First-principles data

Crystal; Symmetry; Method; Remark; Result
CuGaSe₂(110) [I4̄2d] covered by SiGe(110) [F4̄3m]; -; r2SCAN+rVV10; not checked against measurements; "valence offset (film less substrate) 0.33 eV; conduction offset (film less substrate) 0.44 eV"
orthorhombic La₄NiCu₃ intermetallic; #25; r2SCAN meta-GGA; -; "plasma frequency 3.01 eV; rms Fermi velocity 3.45 ×10⁵ m/s; resistivity times mean free path 20.4 ×10⁻¹⁶ Ω m²; lowest plasma frequency 2.14 eV; highest plasma frequency 3.58 eV; resistivity times mean free path along best axis 14.3 ×10⁻¹⁶ Ω m²"